{"compound": "Ca2TiNbO6", "space_group": "P4/mmm", "method": "SevenNet-0 (machine-learned potential)", "lowest q = 0 optical phonon frequency ν_opt (minus sign if imaginary) [cm-1]": -96.69}
{"compound": "trigonal MgCdZn2S4", "space_group": "P3m1, no. 156", "system": "-1.5% strain applied along the [0001] axis", "method": "DFT-PBEsol", "lowest q = 0 optical phonon frequency ν_opt (minus sign if imaginary) [cm-1]": 40.39}
{"compound": "tetragonal Si3Sn", "space_group": "P-4m2, no. 115", "system": "(001) biaxial strain, ε = -1.6%", "method": "MACE-MPA-0 (machine-learned potential)", "lowest q = 0 optical phonon frequency ν_opt (minus sign if imaginary) [cm-1]": 107.1}
{"compound": "rhombohedral In3Ga3AlAs7", "space_group": "R3m, no. 160", "method": "PET-MAD-S 1.6+D3(BJ) (machine-learned potential)", "lowest q = 0 optical phonon frequency ν_opt (minus sign if imaginary) [cm-1]": 28.41}
{"compound": "tetragonal InBP2", "space_group": "P-4m2, no. 115", "system": "(001) biaxial strain, ε = +1%", "method": "DFT-PBE", "lowest q = 0 optical phonon frequency ν_opt (minus sign if imaginary) [cm-1]": 117.3}
{"compound": "HfSTe", "system": "sheet, +2.4% in-plane biaxial strain", "method": "DFT-PBEsol", "lowest q = 0 optical phonon frequency ν_opt (minus sign if imaginary) [cm-1]": 89.88}
{"compound": "open-framework Si (Si24)", "system": "(001) biaxial strain, ε = -2.25%", "method": "spline MEAM (force field)", "lowest q = 0 optical phonon frequency ν_opt (minus sign if imaginary) [cm-1]": 60.41}
{"compound": "ZnO", "system": "-1% strain applied along the [11-20] axis", "method": "Tersoff (force field)", "lowest q = 0 optical phonon frequency ν_opt (minus sign if imaginary) [cm-1]": 99.43}
{"compound": "B2 AlRu", "system": "-3% strain applied along the [111] axis", "method": "DFT-PBE", "lowest q = 0 optical phonon frequency ν_opt (minus sign if imaginary) [cm-1]": 299.9}
{"compound": "tetragonal Ge5HfN8", "space_group": "I-4, no. 82", "method": "SevenNet-l3i5+D3(BJ) (machine-learned potential)", "lowest q = 0 optical phonon frequency ν_opt (minus sign if imaginary) [cm-1]": 41.40}
{"compound": "trigonal In2PSb", "space_group": "P3m1, no. 156", "system": "+1% strain applied along the [0001] axis", "method": "SevenNet-l3i5 (machine-learned potential)", "lowest q = 0 optical phonon frequency ν_opt (minus sign if imaginary) [cm-1]": 47.95}
{"compound": "CsCl-type LiHg", "space_group": "Pm-3m", "system": "-0.75% uniaxial strain along [110]", "method": "PET-OMat-S (machine-learned potential)", "lowest q = 0 optical phonon frequency ν_opt (minus sign if imaginary) [cm-1]": 241.7}
{"compound": "dhcp Pd", "space_group": "P63/mmc", "system": "+3% biaxial strain in the (0001) plane", "method": "MEAM (force field)", "lowest q = 0 optical phonon frequency ν_opt (minus sign if imaginary) [cm-1]": 71.10}
{"compound": "FeSe", "system": "sheet, uniaxial Δa/a_0 = -2%, with a the shortest lattice vector", "method": "DFT-PBE", "remark": "doubtful", "lowest q = 0 optical phonon frequency ν_opt (minus sign if imaginary) [cm-1]": 140.7}
{"compound": "hexagonal WC", "space_group": "P-6m2", "system": "-3% biaxial strain in the (0001) plane", "method": "PET-OMat-S (machine-learned potential)", "lowest q = 0 optical phonon frequency ν_opt (minus sign if imaginary) [cm-1]": 607.4}
{"compound": "trigonal YSc3Ga2N6", "space_group": "P3m1, no. 156", "method": "MACE-MPA-0 (machine-learned potential)", "lowest q = 0 optical phonon frequency ν_opt (minus sign if imaginary) [cm-1]": -142.8}
{"compound": "cubic Li2InSn", "space_group": "Fm-3m, no. 225", "system": "in the Li2InPb lattice", "method": "SevenNet-l3i5 (machine-learned potential)", "lowest q = 0 optical phonon frequency ν_opt (minus sign if imaginary) [cm-1]": 42.34}
{"compound": "tetragonal Mg4SnGe", "space_group": "P4/mmm, no. 123", "method": "DFT-PBEsol", "lowest q = 0 optical phonon frequency ν_opt (minus sign if imaginary) [cm-1]": 84.37}
{"compound": "trigonal In5BN6", "space_group": "P31m, no. 157", "method": "GFN1-xTB (tight binding)", "lowest q = 0 optical phonon frequency ν_opt (minus sign if imaginary) [cm-1]": 80.87}
{"compound": "rhombohedral InPNi2O6", "space_group": "R3, no. 146", "method": "DFT-PBEsol", "lowest q = 0 optical phonon frequency ν_opt (minus sign if imaginary) [cm-1]": 147.0}
{"compound": "Ti3AlN", "space_group": "Pm-3m", "system": "+1.5% uniaxial strain along [110]", "method": "MACE-MPA-0+D3(BJ) (machine-learned potential)", "lowest q = 0 optical phonon frequency ν_opt (minus sign if imaginary) [cm-1]": 192.6}
{"compound": "Co2Pd", "space_group": "P-3m1", "system": "-2% biaxial strain in the (0001) plane", "method": "DFT-PBEsol", "lowest q = 0 optical phonon frequency ν_opt (minus sign if imaginary) [cm-1]": 97.95}
{"compound": "CdZn3S4", "space_group": "P3m1", "method": "DFT-PBE", "lowest q = 0 optical phonon frequency ν_opt (minus sign if imaginary) [cm-1]": 42.70}
{"compound": "tetragonal Ba2ZrTiO6", "space_group": "P4/mmm, no. 123", "system": "(100) biaxial strain, ε = -0.5%", "method": "PET-MAD-S 1.6 (machine-learned potential)", "lowest q = 0 optical phonon frequency ν_opt (minus sign if imaginary) [cm-1]": -287.4}
{"compound": "trigonal TaNbCN", "space_group": "P31m, no. 157", "method": "PET-OMAD-S (machine-learned potential)", "lowest q = 0 optical phonon frequency ν_opt (minus sign if imaginary) [cm-1]": 148.3}
{"compound": "trigonal Cd2SeTe", "space_group": "P3m1, no. 156", "system": "+3% equibiaxial strain in (0001), other strain components zero", "method": "bond-order (force field)", "lowest q = 0 optical phonon frequency ν_opt (minus sign if imaginary) [cm-1]": 56.43}
{"compound": "rhombohedral SiGe", "space_group": "R-3m, no. 166", "system": "(0001) biaxial strain, ε = -0.5%", "method": "DFT-PBEsol", "lowest q = 0 optical phonon frequency ν_opt (minus sign if imaginary) [cm-1]": 72.83}
{"compound": "LaPd2P2", "space_group": "I4/mmm", "method": "DFT-PBE", "lowest q = 0 optical phonon frequency ν_opt (minus sign if imaginary) [cm-1]": 73.07}
{"compound": "rhombohedral PtAgCu2", "space_group": "R-3m, no. 166", "method": "PET-OMat-S (machine-learned potential)", "lowest q = 0 optical phonon frequency ν_opt (minus sign if imaginary) [cm-1]": 53.64}
{"compound": "monoclinic PbMg2SeTe2", "space_group": "Cm, no. 8", "method": "DFT-r2SCAN", "lowest q = 0 optical phonon frequency ν_opt (minus sign if imaginary) [cm-1]": 13.94, "mean clamped-ion dielectric constant": 6.308, "n_∞ (orientational average)": 2.512}
{"compound": "hexagonal CsVBr3", "space_group": "P63/mmc, no. 194", "system": "+4.5% equibiaxial strain in (10-10), other strain components zero", "method": "SevenNet-l3i5 (machine-learned potential)", "remark": "not the ground state", "lowest q = 0 optical phonon frequency ν_opt (minus sign if imaginary) [cm-1]": 16.09}
{"compound": "orthorhombic PbZrO3", "space_group": "Amm2, no. 38", "system": "P = 6 GPa", "method": "DFT-PBEsol", "lowest q = 0 optical phonon frequency ν_opt (minus sign if imaginary) [cm-1]": -68.15}